Simulation summary

Formula, System, Theory, Remark, Result
reduced-density amorphous InGaZnO4 (ρ = 5.53 g cm⁻³), "In atom (bonded to 5 O; 3.92 Å from the defect) at an O vacancy holding one H (charge +1; as H on metal; the missing O was bonded to 3 In and 1 Zn; nearest metals In at 1.8 Å, In at 2.5 Å, In at 2.8 Å, In at 2.9 Å and Zn at 3.0 Å)", HSE06 on r2SCAN geometries, "such values missed their lab check, which had only other elements; a learned potential made the glass", nuclear quadrupole interaction constant C_Q(¹¹⁵In) 193 MHz
amorphous In-Ga-Zn-O (In:Ga:Zn = 2:1:2), "In atom (bonded to 6 O; 3.03 Å from the defect) at interstitial H (charge -1; as H on metal; nearest metals Zn at 1.6 Å, Ga at 1.8 Å, In at 3.0 Å, Zn at 3.5 Å and In at 3.5 Å)", HSE06 on r2SCAN geometries, "such values missed their lab check, which had only other elements; a learned potential made the glass; usually not the lowest form at this charge; includes a lasting rearrangement of the glass", nuclear quadrupole interaction constant C_Q(¹¹⁵In) -173 MHz
amorphous In-Ga-Zn-O (In:Ga:Zn = 5:1:6), "In atom (with a share of the trapped electrons; neighbours O at 2.18, 2.22, 2.24 and 2.34 Å; nearest metal Zn at 2.73 Å; 2.71 Å from the defect) at interstitial H (charge -1; as a hydroxyl; nearest metals Zn at 2.3 Å, Zn at 2.4 Å, In at 2.7 Å, In at 2.7 Å and In at 3.1 Å)", HSE06 on r2SCAN geometries, "such values missed their lab check, which had only other elements; a learned potential made the glass; metals trap two of the electrons, and in HSE06 such forms are almost never as stable as charge +1; includes a lasting rearrangement of the glass; the sign means little, as η is near 1", nuclear quadrupole interaction constant C_Q(¹¹⁵In) 331 MHz; electric field gradient asymmetry parameter 0.96
amorphous In-Ga-Zn-O (In:Ga:Zn = 4:2:3), "In atom (bonded to 6 O at 2.04 to 2.29 Å), undefected host, quenched structure no. 4", HSE06 on r2SCAN geometries, "such values missed their lab check, which had only other elements; a learned potential made the glass", nuclear quadrupole interaction constant C_Q(¹¹⁵In) -298 MHz
amorphous In-Ga-Zn-O (In:Ga:Zn = 5:1:3), "In atom (bonded to 6 O; 3.23 Å from the defect) at interstitial H (charge -1; as H on metal; nearest metals In at 1.8 Å, In at 2.1 Å, Zn at 2.3 Å, In at 3.2 Å and In at 3.3 Å)", r2SCAN, "such values missed their lab check, which had only other elements; a learned potential made the glass; usually not the lowest form at this charge; includes a lasting rearrangement of the glass", nuclear quadrupole interaction constant C_Q(¹¹⁵In) 108 MHz; electric field gradient asymmetry parameter 0.71
non-crystalline In-Ga oxide of metal composition In:Ga = 3:1, "In atom (bonded to 6 O at 2.05 to 2.34 Å), undefected host, quenched structure no. 2", HSE06 on r2SCAN geometries, "such values missed their lab check, which had only other elements; a learned potential made the glass", nuclear quadrupole interaction constant C_Q(¹¹⁵In) 148 MHz
amorphous In-Ga-Zn-O (In:Ga:Zn = 3:1:1), "In atom (bonded to 6 O; 2.73 Å from the defect) at interstitial H (charge -1; as a hydroxyl; nearest metals In at 2.5 Å, Zn at 2.7 Å, In at 2.7 Å, In at 2.8 Å and In at 3.1 Å)", LAK on r2SCAN geometries, "such values missed their lab check, which had only other elements; a learned potential made the glass; it may ionize in a larger cell; metals trap two of the electrons, and in HSE06 such forms are almost never as stable as charge +1; includes a lasting rearrangement of the glass", nuclear quadrupole interaction constant C_Q(¹¹⁵In) -272 MHz
non-crystalline In-Ga oxide of metal composition In:Ga = 1:1, "In atom (bonded to 5 O and 1 H; to 6 O without the defect; 2.01 Å from the defect) at an O vacancy holding two H (charge +2; as one H on metal and a hydroxyl; the missing O was bonded to 1 In and 2 Ga; nearest metals Ga at 1.6 Å, In at 2.1 Å, Ga at 2.7 Å, Ga at 3.0 Å and In at 3.2 Å)", HSE06 on r2SCAN geometries, "such values missed their lab check, which had only other elements; a learned potential made the glass", nuclear quadrupole interaction constant C_Q(¹¹⁵In) 211 MHz